{"formula": "monoclinic La4RhSn", "sg": "C2/c, no. 15", "xc": "r2SCAN", "ε2^inter(3 eV)": 14, "ε2^inter(5 eV)": 6.9}
{"formula": "tetragonal ScPd5Al2", "sg": "I4/mmm, no. 139", "xc": "r2SCAN", "ε2^inter(3 eV)": 17, "ε2^inter(5 eV)": 7.0}
{"formula": "Ca2PdZn2P3", "sg": "P63/mmc", "xc": "r2SCAN", "ε2^inter(0.5 eV)": 0.82, "ε2^inter(0.75 eV)": 5.8, "ε2^inter(1 eV)": 5.7, "ε2^inter(1.25 eV)": 2.9, "ε2^inter(1.5 eV)": 1.6, "ε2^inter(2 eV)": 5.5}
{"formula": "tetragonal MgHf3", "sg": "I4/mmm, no. 139", "xc": "r2SCAN", "ε2^inter(3 eV)": 13, "ε2^inter(5 eV)": 6.2}
{"formula": "Sr3Pt3Ga8", "sg": "Immm", "xc": "r2SCAN", "ε2^inter(0.5 eV)": 41, "ε2^inter(0.75 eV)": 39, "ε2^inter(1 eV)": 36, "ε2^inter(1.25 eV)": 29, "ε2^inter(1.5 eV)": 26, "ε2^inter(2 eV)": 23}
{"formula": "orthorhombic Y2Sc3Pd4Si6", "sg": "Immm, no. 71", "xc": "r2SCAN", "ε2^inter(0.5 eV)": 39, "ε2^inter(0.75 eV)": 27, "ε2^inter(1 eV)": 24, "ε2^inter(1.25 eV)": 19, "ε2^inter(1.5 eV)": 19, "ε2^inter(2 eV)": 18}
{"formula": "tetragonal MgPt9Al2", "sg": "P4/mmm, no. 123", "xc": "r2SCAN", "ε2^inter(3 eV)": 14, "ε2^inter(5 eV)": 6.6}
{"formula": "1T-TiSeS", "xc": "r2SCAN+rVV10", "ε2^inter(0.5 eV)": 8.0, "ε2^inter(0.75 eV)": 10, "ε2^inter(1 eV)": 10, "ε2^inter(1.25 eV)": 12, "ε2^inter(1.5 eV)": 23, "ε2^inter(2 eV)": 12}
{"formula": "trigonal ScMg2Zn3", "sg": "P-3m1, no. 164", "xc": "r2SCAN", "ε2^inter(3 eV)": 18, "ε2^inter(5 eV)": 5.5}
{"formula": "cubic TaRuRhIn", "sg": "F-43m, no. 216", "xc": "r2SCAN", "ε2^inter(3 eV)": 29, "ε2^inter(5 eV)": 12}
{"formula": "tetragonal YFeGe", "sg": "I4/mmm, no. 139", "xc": "r2SCAN", "ε2^inter(0.5 eV)": 32, "ε2^inter(0.75 eV)": 33, "ε2^inter(1 eV)": 29, "ε2^inter(1.25 eV)": 23, "ε2^inter(1.5 eV)": 19, "ε2^inter(2 eV)": 13}
{"formula": "ScHfPt4Al2", "sg": "P-6m2", "xc": "r2SCAN", "ε2^inter(0.5 eV)": 51, "ε2^inter(0.75 eV)": 34, "ε2^inter(1 eV)": 19, "ε2^inter(1.25 eV)": 13, "ε2^inter(1.5 eV)": 12, "ε2^inter(2 eV)": 13}
{"formula": "monoclinic Y2Pd2In", "sg": "C2/c, no. 15", "xc": "r2SCAN", "ε2^inter(0.5 eV)": 73, "ε2^inter(0.75 eV)": 51, "ε2^inter(1 eV)": 38, "ε2^inter(1.25 eV)": 31, "ε2^inter(1.5 eV)": 24, "ε2^inter(2 eV)": 13}
{"formula": "cubic TiVWIr", "sg": "F-43m, no. 216", "xc": "r2SCAN", "ε2^inter(0.5 eV)": 62, "ε2^inter(0.75 eV)": 55, "ε2^inter(1 eV)": 51, "ε2^inter(1.25 eV)": 86, "ε2^inter(1.5 eV)": 71, "ε2^inter(2 eV)": 31}
{"formula": "Pd2VAl", "sg": "P4/mmm", "xc": "r2SCAN", "ε2^inter(0.5 eV)": 48, "ε2^inter(0.75 eV)": 32, "ε2^inter(1 eV)": 30, "ε2^inter(1.25 eV)": 25, "ε2^inter(1.5 eV)": 26, "ε2^inter(2 eV)": 25}
{"formula": "ZrSnSe4", "sg": "Pmn21", "xc": "r2SCAN+rVV10", "ε2^inter(3 eV)": 7.3, "ε2^inter(5 eV)": 12}
{"formula": "Ni2RhAl3", "sg": "P4/mmm", "xc": "r2SCAN", "ε2^inter(3 eV)": 8.3, "ε2^inter(5 eV)": 7.7}
{"formula": "LaAu6In2", "sg": "Immm", "xc": "r2SCAN", "ε2^inter(0.5 eV)": 93, "ε2^inter(0.75 eV)": 70, "ε2^inter(1 eV)": 44, "ε2^inter(1.25 eV)": 31, "ε2^inter(1.5 eV)": 23, "ε2^inter(2 eV)": 18}
{"formula": "tetragonal AgCuZnGeTe4", "sg": "I-4, no. 82", "xc": "r2SCAN+rVV10", "ε2^inter(3 eV)": 8.0, "ε2^inter(5 eV)": 9.7}
{"formula": "orthorhombic Hf3Zr2Al", "sg": "Cmmm, no. 65", "xc": "r2SCAN", "ε2^inter(3 eV)": 15, "ε2^inter(5 eV)": 8.5}
{"formula": "trigonal LaPt2ZnGa2", "sg": "P-3m1, no. 164", "xc": "r2SCAN", "ε2^inter(3 eV)": 12, "ε2^inter(5 eV)": 8.2}
{"formula": "hexagonal Y3ZnAl3Si2", "sg": "P-62m, no. 189", "xc": "r2SCAN", "ε2^inter(0.5 eV)": 28, "ε2^inter(0.75 eV)": 24, "ε2^inter(1 eV)": 28, "ε2^inter(1.25 eV)": 26, "ε2^inter(1.5 eV)": 29, "ε2^inter(2 eV)": 29}
{"formula": "tetragonal Ag4Au5", "sg": "I4/mmm, no. 139", "xc": "r2SCAN", "ε2^inter(0.5 eV)": 65, "ε2^inter(0.75 eV)": 20, "ε2^inter(1 eV)": 7.9, "ε2^inter(1.25 eV)": 4.1, "ε2^inter(1.5 eV)": 2.4, "ε2^inter(2 eV)": 1.6}
{"formula": "Zn6Ga5", "sg": "C2/m", "xc": "r2SCAN", "ε2^inter(3 eV)": 8.9, "ε2^inter(5 eV)": 1.8}
{"formula": "cubic MgHfRuPt", "sg": "F-43m, no. 216", "xc": "r2SCAN", "ε2^inter(3 eV)": 12, "ε2^inter(5 eV)": 12}
{"formula": "tetragonal Cu15Au4Ge", "sg": "P4/mmm, no. 123", "xc": "r2SCAN", "ε2^inter(3 eV)": 7.7, "ε2^inter(5 eV)": 5.5}
{"formula": "orthorhombic Zr2AgAl", "sg": "Pmmm, no. 47", "xc": "r2SCAN", "ε2^inter(3 eV)": 13, "ε2^inter(5 eV)": 7.5}
{"formula": "orthorhombic CuSe", "xc": "r2SCAN+rVV10", "ε2^inter(0.5 eV)": 52, "ε2^inter(0.75 eV)": 33, "ε2^inter(1 eV)": 22, "ε2^inter(1.25 eV)": 17, "ε2^inter(1.5 eV)": 11, "ε2^inter(2 eV)": 6.0}
{"formula": "orthorhombic Mg6ZnBi", "sg": "Amm2, no. 38", "xc": "r2SCAN", "ε2^inter(0.5 eV)": 129, "ε2^inter(0.75 eV)": 106, "ε2^inter(1 eV)": 78, "ε2^inter(1.25 eV)": 55, "ε2^inter(1.5 eV)": 40, "ε2^inter(2 eV)": 28}
{"formula": "orthorhombic MgRuP", "sg": "Pnma, no. 62", "xc": "r2SCAN", "ε2^inter(0.5 eV)": 21, "ε2^inter(0.75 eV)": 16, "ε2^inter(1 eV)": 15, "ε2^inter(1.25 eV)": 21, "ε2^inter(1.5 eV)": 20, "ε2^inter(2 eV)": 15}
{"formula": "tetragonal La2Ag3In4Ga", "sg": "P-4m2, no. 115", "xc": "r2SCAN", "ε2^inter(3 eV)": 13, "ε2^inter(5 eV)": 5.5}
{"formula": "monoclinic TaW2", "sg": "C2/m, no. 12", "xc": "r2SCAN", "ε2^inter(3 eV)": 19, "ε2^inter(5 eV)": 18}